Computed values

ωB97M-V/SMD//B3LYP-D4 gives Si–O bond cleavage in Si(OSiH3)2F-OSiH3 (a cluster model of SiO2) by F⁻ in aqueous solution (extra explicit waters: 3, etchant: 1 M, mechanism: associative) (remark: this method missed its lab check) a Gibbs free energy of association of the separated reactants into the reactant complex at 25 °C of 20.3 kJ mol⁻¹, a Gibbs free energy of the first transition state (Si-F bond formation) relative to the separated reactants at 25 °C of 30.6 kJ mol⁻¹, a G(first intermediate, adduct) − G(separated reactants) at 25 °C of 2.3 kJ mol⁻¹, a Gibbs free energy of TS2 (Si–O bond formation) relative to the separated reactants at 25 °C of 34.4 kJ mol⁻¹, a ΔG of the second intermediate vs. separated reactants (adduct, 25 °C) of 33.8 kJ mol⁻¹ and a G_rel of the 3rd TS (3 H transfers, T = 25 °C, separated reactants as reference) of 76.6 kJ mol⁻¹.
r²SCAN-D4/SMD//B3LYP-D4 gives the neutral hydrolysis of the Si-O bond in the silicon oxynitride cluster model Si(NH2)(OH)2-OSiH3 in water (associative mechanism, in pure water, 3 extra water molecules treated explicitly) (remark: this method missed its lab check) a Gibbs free energy of association of the separated reactants into the reactant complex at 25 °C of 1.7 kJ mol⁻¹, a G(TS1) − ΣG(isolated reactants) at 25 °C (Si–O bond formation and 2 H transfers) of 38.1 kJ mol⁻¹, a ΔG(INT) vs. separated reactants (adduct, 25 °C) of -16.7 kJ mol⁻¹, a ΔG_TS2 relative to the free reactants (Si-O breaking, T = 25 °C) of 44.1 kJ mol⁻¹ and a Gibbs free energy of the product complex relative to the separated reactants at 25 °C of 3.3 kJ mol⁻¹.
ωB97M-V/SMD//B3LYP-D4 gives aqueous Si-N acid hydrolysis of Si(NHSiH3)2(NH2)-NHSiH3 (SiN cluster model) with H3O⁺ (extra explicit waters: 3, etchant: 1 M, mechanism: associative) (remark: this method missed its lab check) a Gibbs free energy of association of the separated reactants into the reactant complex at 25 °C of -14.8 kJ mol⁻¹, a G(first intermediate, adduct) − G(separated reactants) at 25 °C of 0.2 kJ mol⁻¹, a ΔG of the second intermediate vs. separated reactants (adduct, 25 °C) of 17.9 kJ mol⁻¹, a Gibbs energy ΔG of transition state 3 (hydrogen transfer step) with respect to infinitely separated reactants at 25 °C of 18.1 kJ mol⁻¹, a G_rel of the 3rd intermediate (adduct, T = 25 °C, zero at isolated reactants) of -24.2 kJ mol⁻¹ and a fourth transition-state free energy with respect to infinitely separated reactants (silicon–nitrogen bond cleavage, 25 °C) of -17.7 kJ mol⁻¹.
PBE0-D3(BJ)/SMD//B3LYP-D4 gives aqueous-phase rupture of the Si–Ge linkage in Si(GeH3)(OH)2-GeH3, a cluster mimicking SiGe, by OH⁻ in the presence of N(CH3)4⁺ (associative route in 1 M pre-associated etchant with 3 extra explicit solvent waters) (remark: this method missed its lab check) a Gibbs free energy of association of the separated reactants into the reactant complex at 25 °C of -24.1 kJ mol⁻¹, a Gibbs free energy of the first transition state (Si-O bond formation) relative to the separated reactants at 25 °C of 33.2 kJ mol⁻¹, a G(first intermediate, adduct) − G(separated reactants) at 25 °C of -6.6 kJ mol⁻¹, a ΔG_TS2 relative to the free reactants (Si-Ge breaking, T = 25 °C) of -0.7 kJ mol⁻¹, a G(INT2) − G(separated reactants) at 25 °C (bond broken, new group on the center) of -46.2 kJ mol⁻¹ and a Gibbs energy ΔG of transition state 3 (hydrogen transfer step) with respect to infinitely separated reactants at 25 °C of -36.0 kJ mol⁻¹.
ωB97M-V/SMD//B3LYP-D4 gives the OH⁻-induced Si-Si cleavage of Si(OSiH3)3-SiH3 in water (a cluster model of the Si side of the Si/native oxide interface) (extra explicit waters: 3, etchant: 1 M, mechanism: associative) (remark: this method missed its lab check) a Gibbs free energy of association of the separated reactants into the reactant complex at 25 °C of 42.5 kJ mol⁻¹, a ΔG‡(TS1) vs. separated reactants (Si–O formation + H transfer, 25 °C) of 42.5 kJ mol⁻¹, a G(first intermediate, adduct) − G(separated reactants) at 25 °C of 1.7 kJ mol⁻¹, a ΔG‡ of TS2 (Si–Si scission, 25 °C) measured from the separated reactants of 25.3 kJ mol⁻¹, a G(INT2) − G(separated reactants) at 25 °C (bond broken, new group on the center) of -16.4 kJ mol⁻¹ and a Gibbs free energy of the product complex relative to the separated reactants at 25 °C of -133.2 kJ mol⁻¹.
r²SCAN-D4/SMD//B3LYP-D4 predicts that the aqueous SiF3-OSi(OH)3 + H3PO4 + H3O⁺ reaction (Si–O cleavage, SiO2 cluster model) (associative route in 1 M pre-associated etchant with 3 extra explicit solvent waters) (remark: this method missed its lab check) has a Gibbs free energy of association of the separated reactants into the reactant complex at 25 °C of 15.3 kJ mol⁻¹, a G(first intermediate, adduct) − G(separated reactants) at 25 °C of 12.9 kJ mol⁻¹, a ΔG of the second intermediate vs. separated reactants (adduct, 25 °C) of 37.9 kJ mol⁻¹, a G_rel of the 3rd intermediate (adduct, T = 25 °C, zero at isolated reactants) of 40.6 kJ mol⁻¹, a fourth transition-state free energy with respect to infinitely separated reactants (silicon–oxygen bond cleavage, 25 °C) of 45.7 kJ mol⁻¹ and a Gibbs free energy of the product complex relative to the separated reactants at 25 °C of 19.6 kJ mol⁻¹.
ωB97M-V/C-PCM//B3LYP-D4 predicts that the aqueous cleavage of the Sn-O bond of Sn(OH)3-OZn(OH)(H2O)2 (a cluster model of an oxide of In, Ga, Zn or Sn, such as IGZO or ITO) by HCl (3 additional explicit water molecules, 1 M preassociated etchant, incoming ligand binds to the metal first) (remark: this method missed its lab check; includes the metal's uptake of water; the metal may hold too few waters; forms with a further bridge, which can be much lower, were left out) has a Gibbs free energy of association of the separated reactants into the reactant complex at 25 °C of -147.1 kJ mol⁻¹, a Gibbs free energy of the first transition state (Sn-Cl bond formation) relative to the separated reactants at 25 °C of -129.1 kJ mol⁻¹, a ΔG(separated reactants → intermediate) at 25 °C, with the bond still intact and a new ligand other than water on the metal of -172.7 kJ mol⁻¹, a ΔG_TS2 relative to the free reactants (Sn-O breaking, T = 25 °C) of -108.3 kJ mol⁻¹ and a Gibbs free energy of the product complex relative to the separated reactants at 25 °C of -128.7 kJ mol⁻¹.
PBE0-D3(BJ)/SMD//B3LYP-D4 predicts that the aqueous cleavage of the Si-O bond of Si(OH)3-OSiH3 (a cluster model of SiO2) by NH2OH (by its O) (3 further explicit waters, etchant at 1 mol/L, associative path) (remark: this method missed its lab check) has a Gibbs free energy of association of the separated reactants into the reactant complex at 25 °C of 9.0 kJ mol⁻¹, a Gibbs free energy of the first transition state (Si-O bond formation) relative to the separated reactants at 25 °C of 47.6 kJ mol⁻¹, a G(first intermediate, adduct) − G(separated reactants) at 25 °C of 35.7 kJ mol⁻¹, a ΔG of the second intermediate vs. separated reactants (adduct, 25 °C) of 86.4 kJ mol⁻¹ and a Gibbs free energy of the product complex relative to the separated reactants at 25 °C of 36.8 kJ mol⁻¹.